Q: What does r2SCAN give for Pd3IrNi4 in I4/mmm?
A: The mean Bader basin volume (Ni) is 10.5 Å³, the mean Bader basin volume (Ir) is 16.5 Å³ and the mean Bader basin volume (Pd) is 14.8 Å³.

Task: estimate the r2SCAN+U+rVV10 shifted to the HSE06 gap result for W2K4OCl10 in I4/mmm.
Answer: refractive index at 589 nm (across c) 1.80 and refractive index at 589 nm (along c) 1.22

Q: What does r2SCAN give for Pd2Ni2Ti2ZrAs4 in Pm?
A: The states at the Fermi level is 0.13 per eV per atom.

Q: What does r2SCAN give for InRhBa2 in Amm2?
A: The reflectance (450 nm) is 53 %, the reflectance (550 nm) is 49 %, the reflectance (633 nm) is 53 % and the reflectance (650 nm) is 53 %.

Q: What does r2SCAN give for InSbF6 in C2/m?
A: The electron mass (at 19° from c) is 0.56 m_e, the electron mass (along b) is 0.58 m_e and the electron mass (at 19° from the normal to the bc plane) is 0.69 m_e.

Task: estimate the HSE06 result for Zn2CuF6 in P4_2/mnm.
Answer: calculated least direct gap 4.43 eV

Q: What does r2SCAN give for Ta6MoCr in I4/mmm?
A: The states at the Fermi level is 0.98 per eV per atom.

Q: What does r2SCAN give for SnTi2CaO6 in Amm2?
A: The shear modulus is 52.8 GPa, the Young's modulus is 134 GPa, the Poisson ratio is 0.27, the density is 4.54 g/cm³, the hydrostatic bulk modulus is 81.1 GPa and the universal anisotropy index is 1.6.

Q: What does r2SCAN give for Al9Ag4Ba in I4/mcm?
A: The mean Bader charge (Ba) is 1.24 e, the mean Bader charge (Ag) is -1.34 e and the mean Bader charge (Al) is 0.46 e.

Q: What does r2SCAN+rVV10 give for HfPu3Na4Te8 in R-3m?
A: The field gradient Vzz (Hf) is -3.63 ×10²¹ V/m², the field gradient's asymmetry (Hf) is 0.00, the quadrupole coupling size (Hf) is 296 MHz and the highest NQR line (Hf) is 63.5 MHz.

Task: estimate the r2SCAN result for PdIrZr6 in I4/mmm.
Answer: absorption of a small sphere in water (400 to 700 nm) 16 μm²/μm³ and absorption of a small sphere in water (700 to 1350 nm) 3.8 μm²/μm³

Q: What does r2SCAN+U give for Rh3NiRb2F12 in R-3m?
A: The nearest neighbours (Rh–F) is 1.98 Å, the nearest neighbours (Ni–F) is 1.99 Å and the nearest neighbours (Rb–F) is 3.02 Å.